AsNbPTa(010) surface [Imm2], 3.4 Å film by PBEsol => ionisation energy 4.9 eV
BrCl₅Na₆ [P2/m], point defect Li_Na (site 1 of 4), 1 in 12 by PBE => unit-cell edge length a 5.726 angstrom, lattice constant b 5.723 angstrom, lattice parameter c 9.028 angstrom, mean dopant-site bond length (CN = 6) 2.758 angstrom, relative change in mean atomic volume -1.932 %
CdS [I4̄m2], neutral point defect V_Cd, under -0.5% of biaxial strain in the (001) plane, 32-atom cell by PBE => average nearest-neighbor outward relaxation at the defect site -0.077 angstrom, maximum host-atom displacement 0.079 angstrom
Ge₂SbScTe₅ [P3m1], neutral point defect V_Te (next to 3 Sb), 36-atom cell, from the pure elements by SevenNet-0 (machine-learned potential) (remark: doubtful: it includes the strain energy of another functional's geometry) => defect formation energy 1.2 eV
ordered Sn₀.₅Ge₀.₅Se [Pmc2₁], sheet, 1 layer by HSE06@PBE => calculated Eg 1.5 eV
As₂Ga₃Sb [Imm2], point defect S_As, 10% S by PBEsol => calculated E_LUMO − E_HOMO 0.000 eV
tetragonal Si₂W(101) surface [I4/mmm], 14.8 Å film by LDA (remark: doubtful: it includes the strain energy of another functional's geometry) => γ_surf 2.5 J m-2
HgP₄ [P2₁/c] by HSEsol => calculated largest gap near EF 1.243 eV, calculated E_LUMO − E_HOMO 1.243 eV
MoS₄Ta [P6̄m2], point defect Fe_Ta, 1 in 4 by LDA (remark: doubtful) => mean density of states in a window of roughly ±0.4 eV centred on EF 0.149 states/eV per atom
β-brass (CuZn), (110) face, 12.4 Å film by PBEsol => ⟨dNN⟩ 2.513 angstrom, separation of the film's two opposite outermost atomic planes 10.58 angstrom, shortest interatomic distance 2.498 angstrom
TiS [P-6m2], (11-20) surface, 6.4 Å film by PBE => vacuum work function 3.6 eV
mitrofanovite Pt₃Te₄, neutral point defect V_Pt (next to 6 Te), 28-atom cell, Te-rich by PBEsol (remark: doubtful: it includes the strain energy of another functional's geometry) => defect formation energy 1.9 eV
S₇TeVZr [P1] by TPSS => mean density of states in a window of roughly ±0.4 eV centred on EF 0.319 states/eV per atom
Al₂GaN₃(010) surface [Imm2], 18.7 Å film by PBE+D3(BJ) => γ_surf 2.7 J m-2
N₂O₂WZr(010) surface [Pc], 5.1 Å film by PBE => electron affinity χ 5.0 eV
BaClGe₂Hf [Cc] by MS2 => mean density of states in a window of roughly ±0.4 eV centred on EF 0.376 states/eV per atom
perovskite BaS₃Zr(100) surface [Pnma], 10.6 Å film by HSE06@PBE => ionisation energy 6.4 eV
Co₂Fe₃Ni [P3̄m1] by PBE => wavenumber of the lowest-lying optical phonon at the Brillouin zone centre (negative if imaginary) 85.46 cm^-1
orthorhombic PtSi [Pnma], (100) surface, 8.4 Å film by PBEsol => ⟨dNN⟩ 2.386 angstrom, separation of the film's two opposite outermost atomic planes 7.317 angstrom, shortest interatomic distance 2.347 angstrom
ordered Sc₀.₇₅Ga₀.₂₅N [R3̄m], point defect Ge_Ga, 1 in 4 by LDA (remark: doubtful: it includes the strain energy of another functional's geometry) => ΔE_sub 0.7 eV
C₅W₆ [C2/m] by PBEsol => unit-cell edge length a 5.264 angstrom, lattice constant b 9.119 angstrom, lattice parameter c 5.242 angstrom, ρ_calc 16.28 g/cm³, ⟨dNN⟩ 2.140 angstrom, conventional unit cell angle β 109.4 °
Co₃Nb₃Ni₅ [Cm] by r2SCAN => mean density of states in a window of roughly ±0.4 eV centred on EF 0.728 states/eV per atom, degree of spin polarisation around EF -33.02 %, maximum spin magnetic moment on a single atom 1.296 μB
SnGe2 [P3m1] by MACE-MPA-0 (machine-learned potential) => mean atomic volume 27 Å³ per atom
SnPtS4 [P2/m], sheet, 1 layer by HSE06@PBE => calculated Eg 2.1 eV
In₃Ni [C2/m] by WC => mean density of states in a window of roughly ±0.4 eV centred on EF 0.484 states/eV per atom
AgBi₂CoY₂(112̄0) surface [R3m], 7.0 Å film by PBEsol => ⟨dNN⟩ 2.702 angstrom, separation of the film's two opposite outermost atomic planes 5.303 angstrom, shortest interatomic distance 2.560 angstrom
B₂MgS₆Sr₂(100) surface [C2/m], 9.7 Å film by r2SCAN+SOC (remark: doubtful: it includes the strain energy of another functional's geometry) => γ_surf 0.5 J m-2
IScSe₂Sn [I4̄m2], point defect In_Sn, 1 in 5 by vdW-DF-cx (remark: doubtful: it includes the strain energy of another functional's geometry) => ΔE_sub 0.0 eV
NbS₄Sc [P2/m], sheet, 1 layer by rev-vdW-DF2 => mean density of states in a window of roughly ±0.2 eV centred on EF 0.110 states/eV per atom
fcc Pb(001) surface, 14.8 Å film by PBEsol (remark: doubtful: the k-mesh, or the interpolation on it, may be too coarse) => mean density of states in a window of roughly ±0.2 eV centred on EF 0.470 states/eV per atom
Al₃NP₂(112̄0) surface [P3m1], 7.2 Å film by PBEsol => ⟨dNN⟩ 2.090 angstrom, separation of the film's two opposite outermost atomic planes 6.295 angstrom, shortest interatomic distance 1.814 angstrom
HgLi [R3̄m], neutral point defect V_Li, 32-atom cell by PBEsol => average nearest-neighbor outward relaxation at the defect site -0.039 angstrom, maximum host-atom displacement 0.057 angstrom